## Ga2ZnCa in Cmcm
r2SCAN results
CIE 1976 lightness: 82
CIE a*: 2
b*: -2
CIELAB chroma C*: 3

## K3VO3Se in R3c
r2SCAN shifted to the HSE06 gap results
ordinary-ray index of refraction at a wavelength of 589 nm: 1.83
RI at 589 nm (along c): 1.95

## BaH2Br4 in Fdd2
r2SCAN+rVV10 shifted to the HSE06 gap results
direct absorption edge (α = 1 μm⁻¹): 5.68 eV
calculated excess of the optical onset over the energy gap: 0.22 eV
direct absorption edge (α = 10 μm⁻¹): 6.03 eV
coefficient of direct absorption for 589 nm light: 0.00 per μm
ideal PCE at 0.5 μm absorber thickness (direct transitions only): 0.0 %

## OsTlNa2Br8 in P2/m
r2SCAN+rVV10 results
magnetic moment: 0.00 μ_B/atom

## Pd8La2As in Amm2
r2SCAN results
imaginary dielectric function ε2 (interband only) at 0.5 eV: 59
imaginary dielectric function ε2 (interband only) at 0.75 eV: 41
imaginary dielectric function ε2 (interband only) at 1 eV: 35
imaginary dielectric function ε2 (interband only) at 1.25 eV: 31
imaginary dielectric function ε2 (interband only) at 1.5 eV: 30
imaginary dielectric function ε2 (interband only) at 2 eV: 24

## C15H10ClNO2 in P-1
r2SCAN+rVV10 results
volume: 10.2 A^3/atom

## TiZnY2O6 in R3
r2SCAN results
average Bader volume per Y atom: 12.6 Å^3
average Bader volume per Zn atom: 9.1 Å^3
average Bader volume per Ti atom: 6.9 Å^3
average Bader volume per O atom: 13.1 Å^3

## C2H3CuN4S in P21/c
r2SCAN+rVV10 shifted to the HSE06 gap results
refractive index for 589 nm light polarised at an angle of 50° to the a-axis: 1.93
refractive index along the b axis at 589 nm: 2.05
n at 589 nm along the indicatrix axis 26° from the crystallographic c axis: 2.18

## TiCrGaO6 in P42nm
r2SCAN+U results
average Bader charge of Ga: 2.05 e
average Bader charge of Cr: 2.24 e
average Bader charge of Ti: 2.41 e
average Bader charge of O: -1.12 e

## K2ZrO3 in Pnma
r2SCAN results
Vzz(K): 1.50 ×10²¹ V/m²
quadrupole asymmetry parameter for potassium: 0.43
K quadrupolar coupling constant CQ (absolute value): 2.19 MHz
max. NQR freq. (K): 1.13 MHz
Vzz(Zr): 7.82 ×10²¹ V/m²
quadrupole asymmetry parameter for zirconium: 0.92

## Zn4Ba3 in Cmcm
r2SCAN results
reflectance at 450 nm: 48 %
reflectance at 550 nm: 58 %
reflectance at 633 nm: 64 %
reflectance at 650 nm: 64 %

## Ga2MgSr5 in I4/mcm
r2SCAN results
Vzz(Mg): -0.83 ×10²¹ V/m²
quadrupole asymmetry parameter for magnesium: 0.00
Mg quadrupolar coupling constant CQ (absolute value): 3.99 MHz
max. NQR freq. (Mg): 1.20 MHz
Vzz(Ga): -6.26 ×10²¹ V/m²
quadrupole asymmetry parameter for gallium: 0.42

## MnH2Cl6 in C2/c
HSE06 results
calculated energy gap: 1.70 eV

## Mo4Rh3Ir2 in C2/m
r2SCAN results
average Bader volume per Mo atom: 13.0 Å^3
average Bader volume per Rh atom: 14.9 Å^3
average Bader volume per Ir atom: 17.1 Å^3

## CuRu2La2 in C2/c
r2SCAN results
volume: 21.2 A^3/atom

## Ca4Au3In in Pmm2
r2SCAN results
ρλ along the worst axis: 33.2 ×10⁻¹⁶ Ω m²

## V4SiC2P in P-6m2
r2SCAN results
electronic density of states at the Fermi level N(EF): 0.56 per eV per atom

## Cr3V3C in Fd-3m
r2SCAN results
B0: 258 GPa

## ZnMnGe2O6 in P21/c
r2SCAN+U results
Mn quadrupolar coupling constant CQ (absolute value): 16.1 MHz
max. NQR freq. (Mn): 4.40 MHz

## AgSbP2O8 in P-3
r2SCAN results
B/G: 1.47
compressional wave velocity: 4.07 km/s
shear-wave speed cs: 2.43 km/s
average sound velocity: 2.69 km/s
Debye characteristic temperature: 344 K
minimum phonon thermal conductivity: 0.92 W/m-K

## Al8Mn4Eu in I4/mmm
r2SCAN results
reflectance dip wavelength: 510 nm
reflectivity at the dip wavelength: 47 %

## AuGeSi in Amm2
r2SCAN results
CIE 1976 lightness: 71
CIE a*: 2
b*: -7
CIELAB chroma C*: 8

## HfSm3K3S8 in R-3m
r2SCAN+rVV10 results
average Bader volume per K atom: 21.3 Å^3
average Bader volume per Sm atom: 17.8 Å^3
average Bader volume per Hf atom: 12.5 Å^3
average Bader volume per S atom: 33.5 Å^3

## TiCoCe2S5 in Cmc21
r2SCAN results
magnetic moment: 0.22 μ_B/atom

## C7H6CuMo2N4O7 in P-1
r2SCAN+rVV10 results
stiffness coefficient c44: 17.4 GPa
stiffness coefficient c55: 36.8 GPa
stiffness coefficient c66: 20.5 GPa
stiffness coefficient c14: -3.2 GPa
stiffness coefficient c15: -18.0 GPa
stiffness coefficient c16: 4.7 GPa

## CrCoKSe3 in P21/m
r2SCAN results
stiffness coefficient c11: 38.3 GPa
stiffness coefficient c12: 16.6 GPa
stiffness coefficient c13: 18.9 GPa
stiffness coefficient c22: 87.4 GPa
stiffness coefficient c23: 11.1 GPa
stiffness coefficient c33: 62.0 GPa

## Rb2Ni(H2P2O7)2·2H2O in P-1
r2SCAN+U results
electron band mass: 36.00 mₑ

## Sn3Rh4La2 in Cmce
r2SCAN results
volume: 20.6 A^3/atom

## RhCoZr4 in I422
r2SCAN results
ΔHf: -0.37 eV/atom

## PbCo13La6 in I4/mcm
r2SCAN results
site-projected magnetic moment of Pb: -0.04 μB

## Al7Mn3Sc3Si5 in P63/mmc
r2SCAN results
reflectance at 450 nm: 52 %
reflectance at 550 nm: 52 %
reflectance at 633 nm: 54 %
reflectance at 650 nm: 54 %

## ordered Hf0.5Zr0.5Ni2In in P-6m2
r2SCAN results
Hf 5d electron count per atom (filled states): 3.0
centre of gravity of the occupied Hf 5d states with respect to the Fermi energy: -2.43 eV
Zr 4d electron count per atom (filled states): 3.1
centre of gravity of the occupied Zr 4d states with respect to the Fermi energy: -2.26 eV
Ni 3d electron count per atom (filled states): 8.8
centre of gravity of the occupied Ni 3d states with respect to the Fermi energy: -1.91 eV